[r2SCAN] SmZnAsO (P4/nmm): electron mass m* in the basal (ab) plane = 0.20 m_0, effective electron mass in the c direction = 1.1 m_0
[r2SCAN+rVV10] rhombohedral Br6 Ca1 Pu1 (R-3): electron mass m* in the basal (ab) plane = 26 m_0, effective electron mass in the c direction = 7.7 m_0
[r2SCAN] TlZn4Sb3O12 (R3): electron mass m* in the basal (ab) plane = 0.74 m_0, effective electron mass in the c direction = 0.89 m_0
[r2SCAN] monoclinic F8 H2 Ir1 Na2 (C2/m): electron m* (∥ b) = 45 m_0
[r2SCAN+rVV10] trigonal Bi2 Pb2 S5 (P-3m1): electron mass m* in the basal (ab) plane = 0.19 m_0
[r2SCAN+rVV10] trigonal C8HF7N2 (P32): effective electron mass in the c direction = 4.0 m_0
[r2SCAN+rVV10] monoclinic At1 Cs2 H1 O1 (P21/m): m_e* at 9° from a = 0.32 m_0, electron m* (∥ b) = 0.34 m_0, electron effective mass in a direction tilted 9 degrees from the perpendicular to the ab plane = 0.35 m_0
[r2SCAN] monoclinic Ca1 Ga2 Ge1 O6 (C2/c): electron effective mass in a direction tilted 6 degrees from the perpendicular to the ab plane = 0.38 m_0, conduction-band effective mass normal to that direction = 0.39 m_0
[r2SCAN+rVV10] monoclinic C19H15ClN4O (Cc): electron effective mass in a direction tilted 2 degrees from the perpendicular to the ab plane = 4.0 m_0, m_e* at 2° from a = 6.6 m_0, electron m* (∥ b) = 7.3 m_0
[r2SCAN] orthorhombic Cu1 Nb1 O3 (Pnma): effective mass of electrons along the crystallographic a axis = 0.49 m_0, electron m* (∥ b) = 0.57 m_0, effective electron mass in the c direction = 0.80 m_0
[r2SCAN+U] monoclinic Li4 Mn1 O6 Pd1 (C2): m_e* at 9° from [101] = 1.1 m_0, electron m* (∥ b) = 1.8 m_0, m_e* at 9° from [10−1] = 4.0 m_0
[r2SCAN+rVV10] rhombohedral Bi1 Cu1 P2 Se6 (R-3): electron mass m* in the basal (ab) plane = 0.16 m_0, effective electron mass in the c direction = 11 m_0
[r2SCAN+U] orthorhombic Ni1 O6 Pd3 (Cmmm): electron m* (∥ b) = 0.53 m_0, effective mass of electrons along the crystallographic a axis = 0.72 m_0, effective electron mass in the c direction = 1.1 m_0
[r2SCAN] high-pressure uranium trioxide: electron m* (∥ b) = 23 m_0, effective mass of electrons along the crystallographic a axis = 49 m_0
[r2SCAN+U] MgCoCm2O6 (P21/c): electron m* (∥ b) = 7.1 m_0, conduction-band effective mass 13° off the bc-plane normal = 8.9 m_0, electron effective mass at 13° from the c axis = 39 m_0
[r2SCAN] monoclinic K1 O8 Sb1 V2 (C2/m): electron m* (∥ b) = 1.0 m_0, effective mass of electrons along the crystallographic a axis = 7.6 m_0
[r2SCAN+rVV10] monoclinic Cs2 La1 Pr1 S4 (P2/m): electron m* (∥ b) = 0.54 m_0, m_e* at 10° from a = 0.55 m_0, electron effective mass in a direction tilted 10 degrees from the perpendicular to the ab plane = 0.64 m_0
[r2SCAN] tetragonal Ga1 Ni2 Sb1 Ti2 (I-42d): electron mass m* in the basal (ab) plane = 0.92 m_0, effective electron mass in the c direction = 1.1 m_0
[r2SCAN+U] TlMnCl3 (Pnma): effective electron mass in the c direction = 0.99 m_0, effective mass of electrons along the crystallographic a axis = 1.0 m_0, electron m* (∥ b) = 1.0 m_0
[r2SCAN] trigonal Ge4 O7 Rb2 (P-3m1): electron mass m* in the basal (ab) plane = 0.72 m_0, effective electron mass in the c direction = 1.2 m_0
[r2SCAN+rVV10] monoclinic Ge1 K1 Pr1 S4 (P21): electron m* (∥ b) = 0.61 m_0, m_e* at 3° from a = 1.3 m_0, electron effective mass in a direction tilted 3 degrees from the perpendicular to the ab plane = 14 m_0
[r2SCAN+rVV10] monoclinic Br5 La1 Li1 Rb1 (C2/c): effective electron mass in the c direction = 29 m_0
[r2SCAN+U] trigonal Br6 Na2 U1 (P-3m1): effective electron mass in the c direction = 33 m_0
[r2SCAN] monoclinic Be2 Li2 S3 (C2/c): electron effective mass at 13° from the c axis = 0.44 m_0, electron m* (∥ b) = 0.82 m_0, conduction-band effective mass 13° off the bc-plane normal = 1.3 m_0